Simulation summary

DD-PBE0 on HSE06 geometries run on monoclinic ZrO2 [P21/c], F on O's site next to interstitial F, charge +1, spin 1/2, on the O site with 3 Zr at a mean 2.09 Å, about C1 symmetry, nucleus: F with 1 O at 2.09 Å, 3 Zr at 2.18 to 2.63 Å and 1 F at 2.24 Å, part of the defect, 2.09 Å from the atom with the most spin finished: isotropic part of the fluorine-19 hyperfine coupling = 256 MHz, ¹⁹F axial hyperfine parameter (A∥ − a_iso)/2 = 265 MHz, site spin magnetisation (Voronoi-cell integration) = 0.131 electrons
r2SCAN on HSE06 geometries run on monoclinic hafnium(IV) oxide, hafnium-site yttrium neighboring oxygen-site fluorine, charge +1, spin 1/2, on the O site with 3 Hf at a mean 2.08 Å, about C1 symmetry, nucleus: F with 2 Hf at 2.11 to 2.26 Å and 1 Y at 2.23 Å, part of the defect, 2.82 Å from the atom with the most spin (remark: in a test radical the isotropic part was over 25% off the all-electron value) finished: isotropic part of the fluorine-19 hyperfine coupling = 0.56 MHz, ¹⁹F axial hyperfine parameter (A∥ − a_iso)/2 = 4.51 MHz
hybrid DFT (HSE06) run on gallium mononitride (GaN), interstitial fluorine neighboring gallium-site beryllium, charge -1, spin 1/2, about Cs symmetry, nucleus: F with 1 Be at 1.54 Å, part of the defect, 2.05 Å from the atom with the most spin (remark: in a test radical the isotropic part was over 25% off the all-electron value) finished: isotropic part of the fluorine-19 hyperfine coupling = 532 MHz, ¹⁹F axial hyperfine parameter (A∥ − a_iso)/2 = 205 MHz
DD-PBE0 on HSE06 geometries run on alpha-aluminum(III) oxide [No. 167], oxygen-site fluorine neighboring oxygen-site fluorine, charge +1, spin 1/2, about C2 symmetry, nucleus: F with 2 Al at 1.80 to 1.86 Å, part of the defect, 2.38 Å from the atom with the most spin, mean of 2 alike (remark: this charge is never the stable one) finished: isotropic part of the fluorine-19 hyperfine coupling = 1426 MHz, ¹⁹F axial hyperfine parameter (A∥ − a_iso)/2 = 106 MHz, site spin magnetisation (Voronoi-cell integration) = 0.127 electrons
hybrid DFT (HSE06) run on α-quartz GeO2 [P3121], F on O's site next to F on O's site, charge +1, spin 1/2, about C1 symmetry, nucleus: F with 1 Ge at 1.72 Å, part of the defect, 3.2 Å from the atom with the most spin (remark: this charge is never the stable one; in a test radical the isotropic part was over 25% off the all-electron value) finished: isotropic part of the fluorine-19 hyperfine coupling = 4.35 MHz, ¹⁹F axial hyperfine parameter (A∥ − a_iso)/2 = 1.56 MHz
r2SCAN on HSE06 geometries run on HfZrO4 [Pc], F on O's site next to Y on Hf's site, polar orthorhombic phase, Hf and Zr in alternate (001) planes, charge -1, spin 1/2, on the O site with 1 Hf and 2 Zr at a mean 2.11 Å, about C1 symmetry, nucleus: F with 2 Zr at 2.18 to 2.23 Å and 1 Y at 2.32 Å, part of the defect, 2.18 Å from the atom with the most spin (remark: this charge is never the stable one; in a test radical the isotropic part was over 25% off the all-electron value) finished: isotropic part of the fluorine-19 hyperfine coupling = 5.01 MHz, ¹⁹F axial hyperfine parameter (A∥ − a_iso)/2 = 6.59 MHz
PBEsol on HSE06 geometries run on 4H-SiC [P63mc], F on C's site next to vanadium (V, which isn't a vacancy) on Si's site, 4H polytype, charge +1, spin 3/2, on the hexagonal site of C and the quasi-cubic site of Si, about C1 symmetry, nucleus: F with 2 Si at 1.91 Å and 1 V at 2.05 Å, part of the defect, 2.05 Å from the atom with the most spin (remark: this charge is never the stable one; a state with opposed spins is lower; the ground state is unsure; in a test radical the isotropic part was over 25% off the all-electron value) finished: isotropic part of the fluorine-19 hyperfine coupling = 314 MHz, ¹⁹F axial hyperfine parameter (A∥ − a_iso)/2 = 25.5 MHz